DFT results

NaFeMo2O8 [C2/c], at 300 K / r2SCAN+U / median lifetime of phonons carrying heat along the best-conducting direction 2.1 ps
triclinic copper selenate (CuSeO4) [P-1], T/K = 300 / r²SCAN / median lifetime of heat-carrying phonons along the direction of lowest thermal conductivity 4.8 ps
eldfellite (sodium iron(III) sulfate), T/K = 300 / r2SCAN+U / median lifetime of heat-carrying phonons along the direction of lowest thermal conductivity 1.6 ps
α-tin monoxide, T/K = 300 / r2SCAN+rVV10 / median lifetime of heat-carrying phonons along the direction of lowest thermal conductivity 33 ps
cubic CsMnC3N3 [Fm-3m], T/K = 600 / r²SCAN / median τ_ph (heat carriers) 0.78 ps
strontium chlorapatite (Sr5(PO4)3Cl), T/K = 300 / r²SCAN / median τ_ph (heat carriers) 5.7 ps
CsAlF4·2H2O [C2/c], at 300 K / r²SCAN / median τ_ph (heat carriers) 2.7 ps
trigonal CsVS2O8 [P-3], T/K = 300 / r2SCAN+U / median lifetime of phonons carrying heat along the best-conducting direction 2.0 ps
NaY(SO4)2 [P21/m], at 300 K / r²SCAN / median lifetime of heat-carrying phonons along the direction of lowest thermal conductivity 9.0 ps
monoclinic Ni3Se4O10Cl2 [C2/m], T/K = 300 / r2SCAN+U / median τ_ph (heat carriers) 4.1 ps
monoclinic VSrHTeO6 [P21/c], T/K = 300 / r²SCAN / median lifetime of phonons carrying heat along the best-conducting direction 4.5 ps
Ni(SCN)2 [C2/m], at 300 K / r2SCAN+rVV10 / median lifetime of heat-carrying phonons along the direction of lowest thermal conductivity 19 ps
hexagonal Ba3CoC3N3 [P63/m], T/K = 300 / r²SCAN / median lifetime of heat-carrying phonons along the direction of lowest thermal conductivity 22 ps
KAlP4O12 [C2/m], at 300 K / r²SCAN / median lifetime of phonons carrying heat along the best-conducting direction 2.3 ps
rhombohedral potassium metaborate (KBO2) [R-3c], T/K = 300 / r²SCAN / median τ_ph (heat carriers) 2.2 ps
triclinic InAsO4·H2O [P-1], T/K = 300 / r²SCAN / median τ_ph (heat carriers) 11 ps
monoclinic BaPtP2O8 [C2/m], T/K = 300 / r²SCAN / median lifetime of phonons carrying heat along the best-conducting direction 2.2 ps
monoclinic sulfur trioxide (SO3) [P21/c], T/K = 300 / r2SCAN+rVV10 / median lifetime of phonons carrying heat along the best-conducting direction 1.6 ps
monoclinic AgScSe2O8 [C2/m], T/K = 300 / r²SCAN / median lifetime of phonons carrying heat along the best-conducting direction 0.85 ps
orthorhombic strontium selenate (SrSeO4) [Cmcm], T/K = 300 / r²SCAN / median τ_ph (heat carriers) 5.9 ps
LiSr2Be(B2O5)(BO3) [P21/c], at 300 K / r²SCAN / median τ_ph (heat carriers) 3.4 ps
RbGaCr2O8 [C2/m], at 300 K / r²SCAN / median lifetime of heat-carrying phonons along the direction of lowest thermal conductivity 4.8 ps
triclinic PbLiP3O9 [P-1], T/K = 300 / r²SCAN / median lifetime of phonons carrying heat along the best-conducting direction 2.7 ps
Sr2BN2I [P21/m], at 600 K / r²SCAN / median lifetime of phonons carrying heat along the best-conducting direction 2.9 ps
barite (barium sulfate), T/K = 300 / r²SCAN / median τ_ph (heat carriers) 2.6 ps